First-principles data

Formula & Symmetry & Case & Theory & Formation energy [eV] \\
\hline
YFe2Ge2 & I4/mmm & neutral Fe vacancy, Fe-rich & DFT-r2SCAN & 0.99 \\
monoclinic indium tantalate & - & neutral oxygen monovacancy, 4g site at (0.29, 0.4, 0.06), under O-rich conditions & DFT-r2SCAN & 5.11 \\